First-principles data

Crystal; Space group; Case; Functional; (0/+1) CTL above the VBM [eV]; (0/+1) CTL below the CBM [eV]
c-Zr3N4; I-43d; Ta on Zr's site; HSE; 1.56; 0.00